We ran r2SCAN+rVV10 on butanethiol adsorbed on SiO2(101) (α-cristobalite, 4.9 Si-H/nm²) (1.63 nm² periodic slab model) and found that its shortest distance from the molecule's H to the surface's Si is 2.99 Å and its q_Bader of the adsorbed molecule is 0.01 e. When one He atom in FSG (SiOF) with 7 at.% F (modeled as Si36F8O68) (static structure, most stable location in one simulation box, center-to-nearest-atom distance in undisturbed glass: 3.01 Å, shortest contact: He···F 3.01 Å) is calculated with r2SCAN+rVV10 (remark: the glass is a bond-switching model), the helium partial charge from Bader analysis is 0.00 e, the displacement of the most displaced atom of the amorphous host is 0.01 Å and the distortion energy of the glass matrix is 0.00 eV.